According to PBEsol, the V_Zr^{0} defect in Sc4ZrCu5 in P4/mmm, no. 123 (calculated in a cell of 40 atoms) has a density of states within about 0.4 eV of the Fermi level of 0.875 states/eV per atom.

According to r2SCAN, Y substituting for Cr in Cr2GaC MAX phase in P63/mmc (1 in 16) (remark: doubtful) has a density of states within about 0.4 eV of the Fermi level of 0.534 states/eV per atom, a spin polarisation near the Fermi level of 36.15 %, a net spin moment of the cell of 17.2 μB and a largest spin moment on one atom of 2.341 μB.

At the HSE06 level, Mo2Sn2Se5S3 in Pm, no. 6 shows a density of states within about 0.4 eV of the Fermi level of 0.218 states/eV per atom.

At the r²SCAN+SOC level, the V_F^{0} defect (next to 1 Na and 1 Nb) in Cs2NaNbOF5 in I4mm, no. 107 (calculated in a cell of 30 atoms) (remark: doubtful: the average over energy may be far from the value at the Fermi level itself, and can even change the other way) shows a density of states within about 0.4 eV of the Fermi level of 0.313 states/eV per atom.

According to PBEsol, the P_S defect in AgCu2TiS4 in I-42m, no. 121 (1 out of 16) has a density of states within about 0.4 eV of the Fermi level of 0.427 states/eV per atom.

According to r2SCAN, the Cl_Se defect in parkerite-type Rh3Bi2Se2 (1 out of 8) has a density of states within about 0.4 eV of the Fermi level of 0.453 states/eV per atom.

At the PBEsol level, the V_Se^{0} defect (5-fold site) in La3Y3ScSe8 in R-3m, no. 166 (calculated in a cell of 30 atoms) shows a density of states within about 0.4 eV of the Fermi level of 0.527 states/eV per atom.

At the r2SCAN level, the Pt_Pd defect (next to 12 Pd) in FePd7 in Fmmm, no. 69 (1 out of 28) shows a density of states within about 0.4 eV of the Fermi level of 0.879 states/eV per atom, a spin polarisation near the Fermi level of -32.19 %, a net spin moment of the cell of 23.41 μB and a largest spin moment on one atom of 3.603 μB.

At the SG4 level, Sr2Cu3Se2O2 in I4/mmm (remark: doubtful: a missing or small moment may come from starting with too little spin, or none) shows a density of states within about 0.4 eV of the Fermi level of 0.280 states/eV per atom.

According to r²SCAN+SOC, a neutral Ge vacancy (next to 1 Ge and 3 Sn) in SnGe in Cm (36-atom cell) has a density of states within about 0.4 eV of the Fermi level of 0.211 states/eV per atom.

According to r2SCAN, the V_Ni^{0} defect in Co4PtNi4 in I4/mmm, no. 139 (calculated in a cell of 27 atoms) has a density of states within about 0.4 eV of the Fermi level of 0.889 states/eV per atom, a spin polarisation near the Fermi level of -67.92 %, a net spin moment of the cell of 32.08 μB and a largest spin moment on one atom of 2.071 μB.

According to r2SCAN, Ba2Sr2Ca3 in R-3m has a density of states within about 0.4 eV of the Fermi level of 1.392 states/eV per atom.

At the BEEF-vdW level, Hf8Ti4OsRu3 in I4/mmm shows a density of states within about 0.4 eV of the Fermi level of 1.169 states/eV per atom.

According to r²SCAN+SOC, Ag2Cu in P-3m1 has a density of states within about 0.4 eV of the Fermi level of 0.271 states/eV per atom.

According to MS-B86bl, the Mn_Fe defect in Nb2V3Fe in R-3m, no. 166 (1 out of 4) has a density of states within about 0.4 eV of the Fermi level of 0.908 states/eV per atom.

At the HSE06 level, the Au_Mg defect in MgSn2 in P-62m, no. 189 (1 out of 12) shows a density of states within about 0.4 eV of the Fermi level of 0.424 states/eV per atom.